Simulation summary

Compound  Symmetry  Case  Theory  Remark  Result  measured
Pd2Au8InSn  P-1  -2.25% biaxial strain in the (001) plane  AM05  -  calculated band gap 0.00 eV  -
B₇N₄P₃  I-4m2  -  DFT (PBEsol)  -  average volume per atom 8.1 Å³ per atom  -
ZrTiMoN3  I4mm  -  r2SCAN meta-GGA  -  lattice parameter along the a axis 3.112 Å; lattice constant c 13.23 Å; D_calc 7.183 g cm⁻³; average distance from each atom to its closest neighbor 2.122 Å  -
C₈H₂₆Al₂N₄  P-1  -  HSE06+D3  -  average volume per atom 8.3 Å³ per atom  -
B₂CuGeO₆  R-3  at the lattice parameters of CdB₂GeO₆  PBEsol+DMFT  -  highest long-lived on-site d-electron moment in the paramagnetic (PM) phase 0.951 μB; largest unscreened (instantaneous) d-shell local moment 0.977 μB  -
InAs  Cmcm  -  OFR2  -  density of electronic states g(E) within roughly 0.4 eV on either side of the Fermi level 0.386 states/eV per atom  -
MoN  Pnma  uniaxial strain ε = -0.8% along [001]  r2SCAN meta-GGA  -  calculated band gap 0.00 eV  unstrained MoN (hexagonal, ordered, P63mc): band gap = 0 eV (a metal, no gap)
Bi2MnAlO6  P4/mmm  -  HSEsol  -  calculated band gap 0.00 eV  -
Cd4S2SeTe  P3m1  -1% uniaxial strain along [0001]  DFT (PBEsol)  -  E_strain 0.552 meV per atom; uniaxial tensile stress (negative in compression) -0.568 GPa  -
In₂Ni₂Pd  P3m1  -  MACE-MPA-0 (machine-learned potential)  without LO-TO splitting  highest optical phonon frequency at Γ 228 cm-1  -
C₆H₉N₅Pd  P-1  at 2 GPa  DD-r2SCANH  -  calculated smallest direct gap 6.118 eV  -
ordered PbS₀.₇₅Te₀.₂₅  Amm2  -  SCAN  doubtful: it includes the strain energy of another functional's geometry  E_f -0.51 eV atom⁻¹  -
As₄Cd₂SiSn  Fmm2  -  vdW-DF3-opt2  doubtful: it includes the strain energy of another functional's geometry  total energy with respect to the I-4-ordered phase 40.61 meV per atom  -
In3S4  Cmmm  -  DFT (PBEsol)  -  lowest zone-center optical phonon frequency (negative if imaginary) 52.40 cm-1  -
Pd₅Pt₃V₄  C2  +3% isotropic strain within the (001) plane  PET-OMat-S (machine-learned potential)  -  E_strain 19.16 meV per atom; mean in-plane stress (negative in compression) 6.742 GPa  -
C14H10Al2Cl4O4  P-1  -  rVV10  -  E_f -0.69 eV atom⁻¹  -
InN₂PbTi₄  P-6m2  -  DFT (PBEsol)  -  density of electronic states g(E) within roughly 0.2 eV on either side of the Fermi level 0.624 states/eV per atom  -
C₂N₅Nb₇  Immm  Immm-ordered, unlike-pair fraction 29%  MACE-MPA-0 (machine-learned potential)  -  relative energy taking the Immm atomic ordering with 48% unlike-species pairs as zero 2.664 meV per atom  -
CdPb4S5  I4/mmm  -  GW (G₀W₀@HSE06)  -  calculated smallest direct gap 1.421 eV  -
In5Ga3Se8  P3m1  -  HSE06@PBE  -  calculated smallest direct gap 1.103 eV  -
CoRu₂  Cmcm  at the lattice parameters of CoNi₂  r2SCAN meta-GGA  -  K0 627 GPa  -
BaPd₂Sb₂Zr  P-3m1  -3% isotropic strain within the (0001) plane  MS-PBEl  -  average volume per atom 24.1 Å³ per atom  -
Ba₃S₄Zn  R-3c  -  DFT (PBEsol)  without LO-TO splitting  highest optical phonon frequency at Γ 343 cm-1  -
CaAu2SiSe4  I222  -  optB88-vdW  -  average volume per atom 26.4 Å³ per atom  -
AsB₂In₃Sb₄  Imm2  -  r2SCAN meta-GGA  -  D_calc 5.822 g cm⁻³; average distance from each atom to its closest neighbor 2.545 Å; lattice parameter along the a axis 4.136 Å; length of lattice vector b 4.152 Å; lattice constant c 30.83 Å; B-site bond length averaged over the 4 nearest neighbours 2.379 Å  -
NbSbZr₂  P4/mmm  -  SOGGA  -  calculated band gap 0.00 eV  -
C₂Hf₃In₂Zr  P-6m2  -  DFT (PBEsol)  -  E_f -0.79 eV atom⁻¹  -
ordered Ba₀.₂₅Sr₀.₇₅O₂  Fmmm  uniaxial strain ε = -2% along [001]  GW (G₀W₀@r2SCAN)  -  calculated smallest direct gap 5.053 eV  -
O₂Sr  C2/c  +0.75% [010]/[001] shear strain  GLLB-SC  doubtful: the differences between the cells may be largely numerical noise or rounding  hole effective mass mh* harmonically averaged over directions 2.200 mₑ  -
As₄Au₂Sr₃Zn₂  P-3m1  -  PET-MAD-S 1.6 (machine-learned potential)  -  VRH shear modulus G 32.24 GPa; VRH Young's modulus 81.45 GPa; elastic tensor component C11 118.2 GPa; elastic tensor component C12 40.30 GPa; elastic tensor component C13 30.84 GPa; elastic tensor component C33 84.72 GPa  -
Na2AgTl3S6  C2/m  +2.25% biaxial strain in the (001) plane  HSE06 hybrid DFT  -  calculated band gap 0.86 eV  -
Be₄Mg₂Se₃Te₃  P3m1  -  HSE06 hybrid DFT  -  electron effective mass m* 0.37 mₑ  -